Calculated properties

DFT (r2SCAN) gives TaBe2C2 in P-3m1 an atomic volume of 8.6 A^3/atom.
r2SCAN linear response, Monte Carlo predicts that Cr1 O6 Se2 in P2₁/c (transition: Curie) has a T_C (linear response) of 92 K.
DFT (PBE) gives Np1 Pd2 Si2 in I4/mmm a ΔE_f of -0.62 eV/atom.
PBE+U predicts that Cu2 Ni3 O5 in C2/m has a highest magnetic moment on any atom of 1.67 μ_B, a saturation magnetization of 0.00 T and a FM stabilisation energy against the most favourable competing order of -13 meV per magnetic atom.
DFT (PBE) gives pyrite-type zinc diselenide an atomic volume of 21.5 A^3/atom.
r2SCAN+rVV10 gives PbCO3 in R3m (gap: HSE06, wavelength: 589, thickness: 500) a calculated Kane parameter E_p for the transition across the lowest direct bandgap of 0.00 eV.
r2SCAN+rVV10 predicts that Cs2CaYBr6 in P-3m1 has a net magnetic moment μ of 0.00 μB per atom.
DFT (PBEsol) predicts that Cu2 La1 Te4 Y1 in C2/m has a net magnetic moment μ of 0.00 μB per atom.
DFT (r2SCAN) gives Ba2 C1 Cu1 O5 in I4̄2m a volumetric mass density of 5.59 g/cm³, an energy relative to competing phases of 20 meV atom⁻¹ and a cohesive energy E_c of 5.48 eV/atom.
DFT (r2SCAN) gives Hf1 Ir1 in P4/mmm an atomic volume of 17.3 A^3/atom.
r2SCAN+U gives WF₃ (tungsten(III) fluoride) in R3̄ a net magnetic moment μ of 0.00 μB per atom.
DFT (PBE) predicts that chalcopyrite copper aluminium disulphide in I4̄2d has a bulk modulus B of 80 GPa. As measured, it has a bulk modulus of 94 GPa (chalcopyrite).
evGW0 gives Ca3 Ga2 N4 in C2/c a calculated band gap E_g of 3.59 eV.
DFT (r2SCAN) gives Ac2 O2 S1 in P3̄m1 an atomic volume of 22.1 A^3/atom.
DFT (PBE) gives Cs2 Cu3 F1 Te2 in R3̄m a volumetric mass density of 4.47 g/cm³, an energy relative to competing phases of 112 meV atom⁻¹ and a cohesive energy E_c of 3.06 eV/atom.
r2SCAN+rVV10 gives Cl1 Lu1 S1 in Pmmn a volumetric mass density of 5.35 g/cm³, an energy relative to competing phases of -11 meV atom⁻¹ and a cohesive energy E_c of 5.47 eV/atom.